Simulation summary

Within r2SCAN, an O atom (of a hydroxyl; neighbours Zn at 1.96 Å (which has 4 O), In at 2.13 Å (5 O); H at 0.966 Å; 0.97 Å from the defect) at interstitial H (charge +1; as a hydroxyl; nearest metals Zn at 2.5 Å, In at 2.7 Å, Ga at 3.2 Å, Ga at 3.4 Å and Zn at 3.5 Å) in underdense amorphous InGaZnO4 of density 5.24 g/cm³ (remark: such values missed their lab check; a learned potential made the glass) is found to have a C_Q (e²qQ/h) of ¹⁷O of -6.41 MHz and an EFG asymmetry parameter η of 0.65. an isolated slab with 5 metal-atom layers built from bulk non-polar Pbcn ZrO2 in the (111) orientation (indexed on a 5.0 × 5.6 × 5.2 Å cell, with 2 × (O replaced by 2 F) on each face per 48 Å² cell) was studied in r2SCAN+rVV10 (remark: not checked against measurements; the Pbcn crystal isn't quite a minimum), where its mean Bader charge of the cations in cation layer 1, counted inward from the surface and averaged over the two faces equals 2.71 e, its mean Bader charge of the cations in cation layer 2, counted inward from the surface and averaged over the two faces equals 2.69 e and its mean Bader charge of the cations in cation layer 3, counted inward from the surface and averaged over the two faces equals 2.69 e. Within r2SCAN+rVV10//rev-vdW-DF2, the reaction Rh(acac)3(g) + 24 N2O(g) → Rh(s) + 15 CO2(g) + 21/2 H2(g) + 24 N2(g) (acac: acetylacetonate) (remark: this method missed its lab check, putting depositions too far uphill) is found to have an electronic contribution to the reaction energy of -53.31 eV, a Gibbs free energy of reaction at 200 °C and 1 bar partial pressure of each gas of -72.62 eV, a Gibbs free energy of reaction at 300 °C and 1 bar partial pressure of each gas of -75.99 eV and a Gibbs free energy of reaction at 400 °C and 1 bar partial pressure of each gas of -79.42 eV. the reaction Pt(MeCp)(CH3)3(g) + 2 SiH3Cl(g) → PtSi(s) + cyclo[C(CH2)CHCHCHCH](g) + SiCl2(g) + 3/2 C2H4(g) + 5 H2(g) was studied in rev-vdW-DF2 (remark: this method missed its lab check, putting depositions too far uphill), where its electronic contribution to the reaction energy equals 1.40 eV, its Gibbs free energy of reaction at 200 °C and 1 bar partial pressure of each gas equals -2.46 eV, its Gibbs free energy of reaction at 300 °C and 1 bar partial pressure of each gas equals -3.13 eV and its Gibbs free energy of reaction at 400 °C and 1 bar partial pressure of each gas equals -3.81 eV.